Q: What does DFT (r2SCAN) give for WC-type MoC?
A: The square root of the c-axis mean-square displacement (MSD) of Mo at 298 K is 0.036 Å, the r.m.s. amplitude of thermal vibration of Mo transverse to the c-axis at T = 298 K is 0.039 Å, the square root of the c-axis mean-square displacement (MSD) of C at 298 K is 0.055 Å and the r.m.s. amplitude of thermal vibration of C transverse to the c-axis at T = 298 K is 0.057 Å.